Computed values

At the r2SCAN meta-GGA level, a C-on-Si substitution in zirconium disilicide (Cmcm, orthorhombic) (Wyckoff 4c site of Si, shortest interatomic distance 2.60 Å (to Si)) (remark: not checked against measurements) shows an E_f − E_f,min for C sites, Zr-rich limit bounded by zero native defect formation energy of 1.32 eV, an E_f − E_f,min for C sites, Si-rich limit bounded by zero native defect formation energy of 2.62 eV and a relative formation energy of C (most stable site = 0) at chemical potentials midway between the two limits of 1.32 eV.

At the r2SCAN+rVV10 level, polar orthorhombic (Pca21) HfO2 with Sc on 6.25% of the cation sites and W on 3.12% of the cation sites (stress-free, one quasi-random Hf29Sc2WO64 cell, single domain, axis 1 the long one and 3 along the polarization as counted from fluorite) (remark: not checked against measurements) shows a piezoelectric charge constant d33 of -2.1 pm/V, a piezoelectric charge constant d31 of -3.4 pm/V, a piezoelectric charge constant d32 of -1.9 pm/V, a piezoelectric charge constant d15 of -2.9 pm/V, a piezoelectric charge constant d24 of 6.6 pm/V and a d33,f piezo coefficient of a clamped thin film (c-axis direction) of -3.63 pm/V.

According to r2SCAN meta-GGA, H at the (11-24)[1-100] symmetric tilt grain boundary in hcp Ru (interstitial, 3.1 solute atoms per nm²) has a minimum H-Ru internuclear distance of 1.90 angstrom, a net Bader charge of the H solute atom of -0.20 e and a normal expansion relative to the clean grain boundary of 0.05 angstrom.

At the optB88-vdW//rev-vdW-DF2 level, the reaction MoOI2* → MoI2* + O* on Si-terminated Mo3Si(110) (remark: the same calculation in rev-vdW-DF2 missed its lab check; the saddle has no imaginary mode on a rigid slab) shows an activation energy from the adsorbed reactant of 0.84 eV.

At the r2SCAN+rVV10 level, Lu-doped wurtzite Al0.75Sc0.25N with Lu on 4.17% of cation sites (fully relaxed, single Al34Sc12Lu2N48 SQS) shows an average QTAIM atomic charge of Al of 2.49 e, an average QTAIM atomic charge of Sc of 1.89 e, an average QTAIM atomic charge of Lu of 1.93 e and an average QTAIM atomic charge of N of -2.32 e.

At the r2SCAN+rVV10 level, the reaction [C5H5N]H* + HfCl4 → [C5H5N]HfCl3* + HCl at a full inhibitor layer of pyridine (bound by pyridine + H* → C5H6N*; 1.4 per nm²), less one molecule per cell, on amorphous TiO2 surface with an OH density of 4.1 nm⁻² (supercell area of 1.46 nm²) (remark: not checked against measurements; one patch of a glass that a learned potential made) shows a ΔE‡ relative to the separated reactants of 0.49 eV, a reaction barrier from the adsorbed state of 2.89 eV and a net reaction energy with reactants and products at infinite separation of -0.12 eV.

At the PBEsol + Boltzmann transport with a constant mean free path level, MoHfGe (Pnma, orthorhombic) (r2SCAN cell and atomic positions, with c > a > b) (remark: the same calculation in r2SCAN missed its lab check) shows a nH(295 K) from the magnitude of the mean Hall coefficient of 2.02 ×10²² cm⁻³ and a carrier Hall mobility normalised to a mean free path of 1 nm at 295 K of 1.44 cm2/V·s.

At the HISS level, interstitial H near the interface of amorphous HfO2 on amorphous In3GaZn2O8 (3.0 Å into the amorphous In3GaZn2O8 from interface 1, bonded to 1 O at charge +1, bonded to 1 Ga + 1 In at charge -1) (remark: one site in one model; shallow levels aren't counted) shows a charge state stable throughout the band gap of amorphous In3GaZn2O8 of 1 e.

According to r2SCAN+rVV10, the reaction Si-O + HBr → Si-Br + H-O of one molecule with one Si-O bond in glassy SiO2 (attack at the Si of one SiO4 unit, 1.61 Å bond taken as typical, leaving O shared by 2 Si with a bridging angle of 158°) (remark: barely checked against measurements; a learned potential made the glass; probably about 0.2 eV too low, to judge by coupled cluster on molecules) has an ETS (vs. free gas + empty glass) of 1.60 eV and an energy barrier relative to the most stable pre-reaction complex at the bond of 1.94 eV.

At the r2SCAN meta-GGA level, a C-on-O substitution in monoclinic zirconium(IV) oxide (P2_1/c, monoclinic) (charge +3, at a 3-fold site of O, C1 symmetry, local vibrational mode: the 2nd highest of 2, mainly a stretch of O-C) (remark: its lab check passed, but had no case like this) shows a Δω_harm (¹²C→¹³C at defect C) of -23.9 cm^-1 and a ¹⁶O → ¹⁸O isotope shift of the harmonic frequency for an O atom 1.40 Å from the defect C atom of -15.0 cm^-1.

According to HSE06 on r2SCAN+rVV10 geometries, polar orthorhombic ZrO2 (space group 29) with cation-site Y at 6.25% and compensating O vacancies on 1.56% of the O sublattice (σ = 0, one Zr30Y2O63 SQS supercell, coherent polarization reversal with polar/spacer layer exchange) (remark: not checked against measurements) has a ferroelectric switching barrier of 31.9 meV per formula unit.

According to HSE06-D3(BJ)//r2SCAN+rVV10, the reaction AsH2* + H* → AsH* + H2(g) (elimination from an adsorbed fragment; the group's H leaves with the other site's H) at a threefold atom at the trench's edge and the dimer atom that it bears (Ga-AsH2 and As-H) on otherwise clean GaAs(001) with the β2(2×4) reconstruction (surface supercell of 2.55 nm²) (remark: not checked against measurements; the path's product lies well above the lowest) has an Ea,rev (from adsorbed products) of 0.22 eV.